Calculated properties

Compound; Symmetry; Case; Functional; Result
WRu2Pt; Amm2; -; r2SCAN; d_max from W to its first coordination shell 2.958 angstrom
WCr10; C2/m; +1% biaxial strain in the (010) plane; r2SCAN; "d_max from W to its first coordination shell 2.944 angstrom; strain along the (010) plane normal -0.539 %"
WMoP₂Sb₂; Cm; ε_biax = +2.4% in the (001) plane; r2SCAN; "d_max from W to its first coordination shell 2.872 angstrom; strain along the (001) plane normal -1.659 %"
W6Mo3Cr3C7N5; P1; -0.5% biaxial strain in the (001) plane; r2SCAN; "d_max from W to its first coordination shell 2.250 angstrom; strain along the (001) plane normal 0.228 %"
ordered W₀.₇₅Mo₀.₂₅S₂; Imm2; at 8 GPa; r2SCAN+D3(BJ); "d_max from W to its first coordination shell 2.383 angstrom; (V − V_0)/V_0 -9.842 %"
ZrWS₃Se; Pm; uniaxial strain ε = +1.5% along [001]; r2SCAN+rVV10; "d_max from W to its first coordination shell 2.564 angstrom; average Poisson strain -0.295 %"
VW₃O₈; Immm; uniaxial strain ε = -3.6% along [001]; r2SCAN; "d_max from W to its first coordination shell 2.065 angstrom; average Poisson strain 0.900 %"
W₃Mo₂Ru₃; Pm; at 15 GPa; r2SCAN; "d_max from W to its first coordination shell 3.373 angstrom; (V − V_0)/V_0 -4.451 %"
RuWMoO8; Cm; +1.5% biaxial strain in the (100) plane; PBEsol; "d_max from W to its first coordination shell 2.060 angstrom; strain along the (100) plane normal -0.810 %"
wolframite-type MgWO₄; P2/c; uniaxial strain ε = -0.5% along [010]; HSE06; "d_max from W to its first coordination shell 2.122 angstrom; average Poisson strain 0.144 %"